Calculated properties

According to HSE06, a N_{O} center in wurtzite beryllium monoxide in P6_3mc (charge state q = 0, spin S = 1/2) has a distance from N to Be (the 3 nearest Be) of 1.64 Å, a stretching force constant between N and Be (the 3 nearest Be) of 9.5 eV/Å², a distance from N to Be (the 4th nearest Be) of 1.92 Å and a stretching force constant between N and Be (the 4th nearest Be) of 0.4 eV/Å².